First-principles data

r2SCAN+rVV10 gives the reaction S-S + CH3OH → S-OCH3 + H-S of one molecule with one S-S bond in GeS₂ in non-crystalline form (representative 2.05 Å S–S bond, attacked S with 1 S + 1 Ge neighbours, leaving S with 1 S + 1 Ge at 101° to the bond) (remark: a learned potential made the glass) a ZPE correction to the energy of the unreacted molecule next to the bond (relative to the free gas and bare glass) of 0.06 eV and a ΔZPE of reaction (vs. free molecule + bare glass) of -0.03 eV.

r2SCAN+rVV10 gives the reaction Si-O + HCl → Si-Cl + H-O of one molecule with one Si-O bond in borosilicate glass with four B to 15 Si (modelled as Si30B8O72) (at one 1.61 Å bond picked as typical, with the attacked Si bonded to 4 O, and the leaving O to 2 Si at an angle of 144° to the bond) (remark: the glass is a bond-switching model) a ZPE correction to the energy of the unreacted molecule next to the bond (relative to the free gas and bare glass) of 0.05 eV and a ΔZPE of reaction (vs. free molecule + bare glass) of 0.14 eV.